D019 WIr$_3$ / PBEsol (remark: doubtful) / N(E) within ~0.2 eV of E$_F$ 0.601 states/eV per atom
monoclinic Ga$_4$Al$_4$As$_6$BiSb (Pm) / PET-OMAD-S (machine-learned potential) / heat of formation -0.2 eV/atom
orthorhombic GeH$_3$Cl (monochlorogermane) (Cmc2$_1$) / rVV10 / mean atomic volume 15 Å3/atom
tetragonal YbMn$_2$Ge$_2$ (I4/mmm), (001) biaxial strain, ε = +1.6% / r²SCAN (remark: not the ground state; 4f levels left out) / computed band gap E$_g$ 0.0 eV